Calculated properties

| crystal | theory | min. d(Ti-F) (central atom–ligand) [Å] | d_max(Ti-F), center to ligand [Å] | d_Ti-C (central atom-ligand bond) [Å] | IAO charge on the central Ti [e] | Bader charge of the central Ti atom [e] |
|---|---|---|---|---|---|---|
| gaseous TiF4(C2H4) | PBE0-D3(BJ) | 1.740 | 1.750 | 3.162 | 1.78 | 2.48 |